Calculated properties

bare β-Si3N4(0001), etch step PF3(g) → F (on 1 Si) + PF2 (on 1 N and 1 Si) (PF3 breaking its P-F bond), 1.50 nm² cell by r2SCAN+rVV10 (remark: the saddle covers only a later part of the step; the surface is metastable, as it has a lower form; charges from the smooth valence density) -> q_Bader(reacting Si) at the TS 2.88 e, q_Bader(reacting N) at the TS -2.17 e, q_Bader(reacting P) at the TS 2.38 e, q_Bader(reacting F) at the TS -0.80 e